Computed values

compound  system  functional  remark  mean length of the bonds involved in the stretch [Å]  longitudinal interatomic force constant (Cartesian IFC) of the bond [eV/Å²]
α-cristobalite SiO2(101) with 4.9 single silanols per nm²  band of the O-H stretch of OH bonded to Hf (the highest in wavenumber of 3 such; one mode per cell) at the reacting site after the step O-Hf(C5H5)(OH)2* + H2O → O-Hf(OH)3* + CpH (earlier: HfCp(NMe2)3 binds at O-H and loses NMe2 as HNMe2, then H2O replaces the grafted group's NMe2 with OH, releasing HNMe2 (twice)), 1.6 nm² cell  r2SCAN+rVV10  the product may have lower forms  0.953  53.7